Simulation summary

La (Im-3m, cubic), ISPIN = 1 | r²SCAN | volumetric mass density 6.02 g/cm^3 | cohesive energy 3.81 eV atom⁻¹ | N(EF) 3.514 per eV per atom [expt.: La (P63/mmc): cohesive energy = 423 kJ/mol, or 4.38 eV per atom (enthalpy of atomization); La (γ, Im-3m): density = 5.97 g/cm³ (higher allotrope, not at 20 C)]
K3BP2 (Immm, orthorhombic) | r2SCAN+rVV10 | volumetric mass density 1.82 g/cm^3 | signed distance to the hull of all other phases (positive above) 17 meV per atom | cohesive energy 3.22 eV atom⁻¹ [expt.: K3BP2 (monoclinic): density = 1.802 g/cm³ (single crystal, X-ray density)]
Sr2AgO2At (R-3m, rhombohedral) | r²SCAN | volumetric mass density 5.68 g/cm^3 | signed distance to the hull of all other phases (positive above) 92 meV per atom
Li2Ba3P2 (R-3m, rhombohedral) | r²SCAN | volumetric mass density 3.60 g/cm^3 | cohesive energy 3.20 eV atom⁻¹
KAgBr3 (R-3c, rhombohedral) | r2SCAN+rVV10 | volumetric mass density 4.38 g/cm^3 | signed distance to the hull of all other phases (positive above) 9 meV per atom | cohesive energy 2.71 eV atom⁻¹ | N(EF) 0.26 per eV per atom
Hf3NbC2N2 (R-3m) | r²SCAN | volumetric mass density 12.01 g/cm^3 | signed distance to the hull of all other phases (positive above) 9 meV per atom | cohesive energy 7.71 eV atom⁻¹ | N(EF) 0.28 per eV per atom
Gd5Ni3 (P-1, triclinic) | r²SCAN | volumetric mass density 8.51 g/cm^3 | signed distance to the hull of all other phases (positive above) 36 meV per atom | cohesive energy 4.46 eV atom⁻¹ | N(EF) 0.70 per eV per atom
TlGa(BO3)2 (R-3, rhombohedral) | r2SCAN+rVV10 | volumetric mass density 6.60 g/cm^3 | cohesive energy 5.60 eV atom⁻¹
ZrNb4Sn2Si (I4/mcm, tetragonal) | PBEsol | volumetric mass density 8.32 g/cm^3 | N(EF) 0.43 per eV per atom
double perovskite Ca2ZnTeO6 | r²SCAN | volumetric mass density 5.21 g/cm^3 | signed distance to the hull of all other phases (positive above) 35 meV per atom | cohesive energy 4.74 eV atom⁻¹
LiGaO2 (I41/amd, tetragonal) | r²SCAN | volumetric mass density 5.23 g/cm^3 | signed distance to the hull of all other phases (positive above) 60 meV per atom | cohesive energy 4.68 eV atom⁻¹ [expt.: LiGaO2 (orthorhombic, class 2mm, Pna21): density = 4.19 g/cm³]
Mg2Ag (I4/mmm, tetragonal) | r²SCAN | volumetric mass density 4.48 g/cm^3 | cohesive energy 2.25 eV atom⁻¹ | N(EF) 0.25 per eV per atom
Heusler ScPt2Sn | r²SCAN | volumetric mass density 12.98 g/cm^3 | signed distance to the hull of all other phases (positive above) 97 meV per atom | cohesive energy 5.59 eV atom⁻¹ | N(EF) 0.47 per eV per atom
fluorite-type CoSi2 | r²SCAN | volumetric mass density 5.09 g/cm^3 | signed distance to the hull of all other phases (positive above) -82 meV per atom | cohesive energy 5.09 eV atom⁻¹ | N(EF) 0.32 per eV per atom [expt.: density = 4.95 g/cm³ (cubic), cohesive energy = 341.1 kcal/mol (latent heat of sublimation)]
YbPtGa (Pnma, orthorhombic) | r²SCAN | volumetric mass density 12.61 g/cm^3 | signed distance to the hull of all other phases (positive above) -59 meV per atom | cohesive energy 4.62 eV atom⁻¹ | N(EF) 0.95 per eV per atom
CaIn2S4 (P-3m1, trigonal) | r2SCAN+rVV10 | volumetric mass density 3.70 g/cm^3 | signed distance to the hull of all other phases (positive above) 50 meV per atom | cohesive energy 4.04 eV atom⁻¹ [expt.: CaIn2S4 (spinel, Fd-3m): density = 4.198 g/cm³ (X-ray density)]
Sr3Ga2O5Se (P4/mmm) | r²SCAN | volumetric mass density 5.60 g/cm^3 | signed distance to the hull of all other phases (positive above) 51 meV per atom | cohesive energy 5.03 eV atom⁻¹
β-TaON (P21/c) | r²SCAN | volumetric mass density 10.95 g/cm^3 | signed distance to the hull of all other phases (positive above) -53 meV per atom | cohesive energy 7.37 eV atom⁻¹
TbCu4In (F-43m) | r²SCAN | volumetric mass density 9.49 g/cm^3 | N(EF) 0.03 per eV per atom
Rh3PbC (Pm-3m, cubic) | r²SCAN | volumetric mass density 12.29 g/cm^3 | signed distance to the hull of all other phases (positive above) 195 meV per atom | cohesive energy 5.21 eV atom⁻¹ | N(EF) 1.09 per eV per atom
CsRbF2 (P4/mmm) | BEEF-vdW | volumetric mass density 3.87 g/cm^3
Ra2LaTaO6 (I4/m, tetragonal) | r²SCAN | volumetric mass density 8.60 g/cm^3 | cohesive energy 6.51 eV atom⁻¹
AgCrO4 (Cmcm, orthorhombic) | r2SCAN+U | volumetric mass density 4.38 g/cm^3 | signed distance to the hull of all other phases (positive above) 41 meV per atom
BaHf(BO3)2 (R-3, rhombohedral) | r2SCAN+rVV10 | volumetric mass density 5.61 g/cm^3 | signed distance to the hull of all other phases (positive above) -14 meV per atom | cohesive energy 7.11 eV atom⁻¹
CsBaInSe3 (Cmcm, orthorhombic) | r2SCAN+rVV10 | volumetric mass density 4.59 g/cm^3 | signed distance to the hull of all other phases (positive above) 67 meV per atom | cohesive energy 3.80 eV atom⁻¹
Mg3V5B12 (P-6m2, hexagonal) | r²SCAN | volumetric mass density 4.07 g/cm^3 | signed distance to the hull of all other phases (positive above) 25 meV per atom | cohesive energy 5.73 eV atom⁻¹ | N(EF) 0.37 per eV per atom
Na2(NO3)I (P2/c, monoclinic) | r²SCAN | volumetric mass density 2.99 g/cm^3 | signed distance to the hull of all other phases (positive above) 29 meV per atom | cohesive energy 3.50 eV atom⁻¹
Ag11Sb (C2/m, monoclinic) | r²SCAN | volumetric mass density 10.01 g/cm^3 | signed distance to the hull of all other phases (positive above) 27 meV per atom | cohesive energy 2.81 eV atom⁻¹ | N(EF) 0.25 per eV per atom
Ni2SbTe2 (P63/mmc) | r²SCAN | volumetric mass density 7.55 g/cm^3 | signed distance to the hull of all other phases (positive above) -36 meV per atom | cohesive energy 3.55 eV atom⁻¹ | N(EF) 0.44 per eV per atom
MgMoO3 (C2/m) | r²SCAN | volumetric mass density 5.26 g/cm^3 | signed distance to the hull of all other phases (positive above) 149 meV per atom | cohesive energy 5.48 eV atom⁻¹ | N(EF) 0.08 per eV per atom
Lu3Zr4Pd8 (I4/mmm) | r²SCAN | volumetric mass density 10.18 g/cm^3 | signed distance to the hull of all other phases (positive above) 27 meV per atom | cohesive energy 5.36 eV atom⁻¹ | N(EF) 0.55 per eV per atom
Tl3ZnF5 (P-43m) | r²SCAN | volumetric mass density 6.80 g/cm^3 | signed distance to the hull of all other phases (positive above) 97 meV per atom | cohesive energy 3.40 eV atom⁻¹